DFT results

rhombohedral CaIn2TiO6 in R3, rhombohedral, external pressure of 3 GPa / r2SCAN+D3(BJ) / calculated bandgap: 3.47 eV
tetragonal In4AsPSb2 in I-4, tetragonal, uniaxial strain ε = -1% along [001] / DFT (LDA) / calculated bandgap: 0.00 eV
orthorhombic Ga2BiSbO8 in Cmmm, orthorhombic / HSE03 / calculated bandgap: 1.38 eV
CaZrN2 in R-3m / AM05 / calculated bandgap: 0.37 eV
rhombohedral SrBi2O4 in R-3m, rhombohedral, ε = +4.5% along [11-20], all other strain components zero / mTASK / calculated bandgap: 3.65 eV
orthorhombic HfVTi2N4 in Pmm2, orthorhombic / DFT-HSE06 / calculated bandgap: 0.00 eV
SrMg2TeO6 in R-3 / DD-r2SCANH / calculated bandgap: 6.68 eV
hexagonal Zr2In in P63/mmc, hexagonal / GAM / calculated bandgap: 0.00 eV